| Formula | Symmetry | Theory | Remark | net magnetic moment μ [μB/atom] |
|---|---|---|---|---|
| NiMn2F6 | P42/mnm | r2SCAN+U | - | 0.0 |
| LuBiCl6 | R-3 | r2SCAN+rVV10 | - | 0.0 |
| AgF4Gd | #141 | DFT (r2SCAN) | the magnetic order is undecided | 1.2 |
| Br9K3Mo2 | #176 | r2SCAN+rVV10 | - | 0.0 |